Calculated properties

r2SCAN+U run on nickel chromate [Cmcm] finished: rms displacement at 298 K (Ni, a) = 0.072 Å, rms displacement at 298 K (Ni, b) = 0.074 Å, rms displacement at 298 K (Ni, c) = 0.071 Å, rms displacement at 298 K (Cr, a) = 0.060 Å, rms displacement at 298 K (Cr, b) = 0.066 Å, rms displacement at 298 K (Cr, c) = 0.073 Å
r2SCAN run on Cr3C2 [Pnma] finished: rms displacement at 298 K (Cr, a) = 0.056 Å, rms displacement at 298 K (Cr, b) = 0.052 Å, rms displacement at 298 K (Cr, c) = 0.053 Å, rms displacement at 298 K (C, a) = 0.070 Å, rms displacement at 298 K (C, b) = 0.057 Å, rms displacement at 298 K (C, c) = 0.070 Å
r2SCAN run on hexagonal perovskite Ba₃ZnIr₂O₉ finished: rms displacement at 298 K (O, c) = 0.094 Å, rms displacement at 298 K (O, perpendicular to c) = 0.094 Å
r2SCAN+rVV10 run on tetragonal TlSe [I4/mcm] finished: rms displacement at 298 K (Tl, c) = 0.162 Å, rms displacement at 298 K (Tl, perpendicular to c) = 0.207 Å, rms displacement at 298 K (Se, c) = 0.138 Å, rms displacement at 298 K (Se, perpendicular to c) = 0.164 Å
r2SCAN run on Hf5 Sn4 [P6₃/mcm] finished: rms displacement at 298 K (Hf, c) = 0.072 Å, rms displacement at 298 K (Hf, perpendicular to c) = 0.075 Å, rms displacement at 298 K (Sn, c) = 0.074 Å, rms displacement at 298 K (Sn, perpendicular to c) = 0.072 Å
r2SCAN run on MgAl2SiN4 [I-42m] finished: rms displacement at 298 K (Mg, c) = 0.070 Å, rms displacement at 298 K (Mg, perpendicular to c) = 0.062 Å, rms displacement at 298 K (Al, c) = 0.058 Å, rms displacement at 298 K (Al, perpendicular to c) = 0.055 Å, rms displacement at 298 K (Si, c) = 0.052 Å, rms displacement at 298 K (Si, perpendicular to c) = 0.051 Å
r2SCAN run on CaGeF [R-3m] finished: rms displacement at 298 K (Ca, c) = 0.097 Å, rms displacement at 298 K (Ca, perpendicular to c) = 0.095 Å, rms displacement at 298 K (Ge, c) = 0.089 Å, rms displacement at 298 K (Ge, perpendicular to c) = 0.084 Å, rms displacement at 298 K (F, c) = 0.098 Å, rms displacement at 298 K (F, perpendicular to c) = 0.110 Å
r2SCAN run on lithium arsenide [P6₃/mmc] finished: rms displacement at 298 K (Li, c) = 0.157 Å, rms displacement at 298 K (Li, perpendicular to c) = 0.143 Å, rms displacement at 298 K (As, c) = 0.097 Å, rms displacement at 298 K (As, perpendicular to c) = 0.090 Å
r2SCAN run on Cr1 Ga1 Mg1 S4 [Imma] finished: rms displacement at 298 K (Mg, a) = 0.095 Å, rms displacement at 298 K (Mg, b) = 0.093 Å, rms displacement at 298 K (Mg, c) = 0.092 Å, rms displacement at 298 K (Ga, a) = 0.089 Å, rms displacement at 298 K (Ga, b) = 0.103 Å, rms displacement at 298 K (Ga, c) = 0.096 Å
r2SCAN run on K1 O8 Pr1 S2 [P1̄] finished: rms displacement at 298 K (S, a) = 0.085 Å, rms displacement at 298 K (S, b) = 0.083 Å, rms displacement at 298 K (S, c) = 0.087 Å, rms displacement at 298 K (O, a) = 0.113 Å, rms displacement at 298 K (O, b) = 0.111 Å, rms displacement at 298 K (O, c) = 0.114 Å
r2SCAN run on hcp hafnium finished: rms displacement at 298 K (Hf, c) = 0.071 Å, rms displacement at 298 K (Hf, perpendicular to c) = 0.073 Å
r2SCAN+U run on K2NiF4-type SrLaCoO₄ [I4mm] finished: rms displacement at 298 K (Sr, c) = 0.060 Å, rms displacement at 298 K (Sr, perpendicular to c) = 0.072 Å, rms displacement at 298 K (La, c) = 0.056 Å, rms displacement at 298 K (La, perpendicular to c) = 0.065 Å, rms displacement at 298 K (Co, c) = 0.055 Å, rms displacement at 298 K (Co, perpendicular to c) = 0.047 Å
r2SCAN+U run on F5 Fe1 Rb2 [Pnma] finished: rms displacement at 298 K (F, a) = 0.141 Å, rms displacement at 298 K (F, b) = 0.129 Å, rms displacement at 298 K (F, c) = 0.137 Å
r2SCAN run on tricobalt carbide [Pnma] finished: rms displacement at 298 K (Co, a) = 0.064 Å, rms displacement at 298 K (Co, b) = 0.070 Å, rms displacement at 298 K (Co, c) = 0.070 Å, rms displacement at 298 K (C, a) = 0.065 Å, rms displacement at 298 K (C, b) = 0.107 Å, rms displacement at 298 K (C, c) = 0.076 Å
r2SCAN run on palladinite (palladium(II) oxide) finished: rms displacement at 298 K (Pd, c) = 0.061 Å, rms displacement at 298 K (Pd, perpendicular to c) = 0.070 Å, rms displacement at 298 K (O, c) = 0.069 Å, rms displacement at 298 K (O, perpendicular to c) = 0.079 Å
r2SCAN run on Be2GeSiN4 [I-4] finished: rms displacement at 298 K (Be, c) = 0.066 Å, rms displacement at 298 K (Be, perpendicular to c) = 0.065 Å, rms displacement at 298 K (Ge, c) = 0.048 Å, rms displacement at 298 K (Ge, perpendicular to c) = 0.048 Å, rms displacement at 298 K (Si, c) = 0.048 Å, rms displacement at 298 K (Si, perpendicular to c) = 0.049 Å
r2SCAN+rVV10 run on Ba2GeSe4 [P21/m] finished: rms displacement at 298 K (Se, a) = 0.132 Å, rms displacement at 298 K (Se, b) = 0.143 Å, rms displacement at 298 K (Se, c) = 0.120 Å
r2SCAN run on HgMoO4 [C2/c] finished: rms displacement at 298 K (O, a) = 0.108 Å, rms displacement at 298 K (O, b) = 0.115 Å, rms displacement at 298 K (O, c) = 0.113 Å
r2SCAN+rVV10 run on Gd1 Ge1 K1 S4 [P2₁] finished: rms displacement at 298 K (K, a) = 0.175 Å, rms displacement at 298 K (K, b) = 0.182 Å, rms displacement at 298 K (K, c) = 0.126 Å, rms displacement at 298 K (Gd, a) = 0.094 Å, rms displacement at 298 K (Gd, b) = 0.105 Å, rms displacement at 298 K (Gd, c) = 0.109 Å
r2SCAN run on Cr2 Mg1 Se6 Sn1 [R3] finished: rms displacement at 298 K (Mg, c) = 0.117 Å, rms displacement at 298 K (Mg, perpendicular to c) = 0.103 Å, rms displacement at 298 K (Cr, c) = 0.086 Å, rms displacement at 298 K (Cr, perpendicular to c) = 0.080 Å, rms displacement at 298 K (Sn, c) = 0.093 Å, rms displacement at 298 K (Sn, perpendicular to c) = 0.087 Å
r2SCAN run on MgZrTeO6 [P-31c] finished: rms displacement at 298 K (Mg, c) = 0.089 Å, rms displacement at 298 K (Mg, perpendicular to c) = 0.093 Å, rms displacement at 298 K (Zr, c) = 0.119 Å, rms displacement at 298 K (Zr, perpendicular to c) = 0.064 Å, rms displacement at 298 K (Te, c) = 0.066 Å, rms displacement at 298 K (Te, perpendicular to c) = 0.058 Å
r2SCAN run on Co2 Ga1 Sb1 Ta2 [I4̄2d] finished: rms displacement at 298 K (Sb, c) = 0.058 Å, rms displacement at 298 K (Sb, perpendicular to c) = 0.055 Å
r2SCAN+rVV10 run on ordered ZrSe₁.₅S₁.₅ [Pm] finished: rms displacement at 298 K (S, a) = 0.104 Å, rms displacement at 298 K (S, b) = 0.102 Å, rms displacement at 298 K (S, c) = 0.111 Å
r2SCAN run on teepleite (Na₂[B(OH)₄]Cl) finished: rms displacement at 298 K (O, c) = 0.109 Å, rms displacement at 298 K (O, perpendicular to c) = 0.121 Å, rms displacement at 298 K (Cl, c) = 0.124 Å, rms displacement at 298 K (Cl, perpendicular to c) = 0.114 Å
r2SCAN run on barium zinc pyrophosphate [P1̄] finished: rms displacement at 298 K (Ba, a) = 0.100 Å, rms displacement at 298 K (Ba, b) = 0.100 Å, rms displacement at 298 K (Ba, c) = 0.089 Å, rms displacement at 298 K (Zn, a) = 0.090 Å, rms displacement at 298 K (Zn, b) = 0.110 Å, rms displacement at 298 K (Zn, c) = 0.092 Å
r2SCAN run on F12 Np2 Sr1 [I4/mcm] finished: rms displacement at 298 K (Sr, c) = 0.096 Å, rms displacement at 298 K (Sr, perpendicular to c) = 0.100 Å, rms displacement at 298 K (Np, c) = 0.105 Å, rms displacement at 298 K (Np, perpendicular to c) = 0.092 Å, rms displacement at 298 K (F, c) = 0.155 Å, rms displacement at 298 K (F, perpendicular to c) = 0.141 Å
r2SCAN+U run on Cs2CoO3 [Cmce] finished: rms displacement at 298 K (O, a) = 0.124 Å, rms displacement at 298 K (O, b) = 0.143 Å, rms displacement at 298 K (O, c) = 0.130 Å
r2SCAN+rVV10 run on La1 Se6 Y3 [P2₁/m] finished: rms displacement at 298 K (Se, a) = 0.091 Å, rms displacement at 298 K (Se, b) = 0.092 Å, rms displacement at 298 K (Se, c) = 0.090 Å
r2SCAN+rVV10 run on Ga1 La1 Te2 [P2₁/m] finished: rms displacement at 298 K (Te, a) = 0.090 Å, rms displacement at 298 K (Te, b) = 0.102 Å, rms displacement at 298 K (Te, c) = 0.092 Å
r2SCAN run on RbKAgF6 [Cm] finished: rms displacement at 298 K (Ag, a) = 0.103 Å, rms displacement at 298 K (Ag, b) = 0.107 Å, rms displacement at 298 K (Ag, c) = 0.120 Å, rms displacement at 298 K (F, a) = 0.151 Å, rms displacement at 298 K (F, b) = 0.155 Å, rms displacement at 298 K (F, c) = 0.158 Å
r2SCAN run on RhSi [Pnma] finished: rms displacement at 298 K (Rh, a) = 0.053 Å, rms displacement at 298 K (Rh, b) = 0.075 Å, rms displacement at 298 K (Rh, c) = 0.058 Å, rms displacement at 298 K (Si, a) = 0.063 Å, rms displacement at 298 K (Si, b) = 0.069 Å, rms displacement at 298 K (Si, c) = 0.065 Å
r2SCAN run on Al2 Ni1 Sc1 [Cmcm] finished: rms displacement at 298 K (Sc, a) = 0.080 Å, rms displacement at 298 K (Sc, b) = 0.072 Å, rms displacement at 298 K (Sc, c) = 0.081 Å, rms displacement at 298 K (Ni, a) = 0.066 Å, rms displacement at 298 K (Ni, b) = 0.077 Å, rms displacement at 298 K (Ni, c) = 0.071 Å